Computed values

Q: What does r2SCAN give for monoclinic NbPS in C2/m, no. 12 (remark: doubtful: the average over energy may be far from the value at the Fermi level itself, and can even change the other way)?
A: The mean density of states in a window of roughly ±0.4 eV centred on EF is 0.487 states/eV per atom.

Task: estimate the PBE result for Ti substituting for Zr in Hf2ZrCN2 in I4/mmm (1 in 5).
Answer: mean density of states in a window of roughly ±0.4 eV centred on EF 0.233 states/eV per atom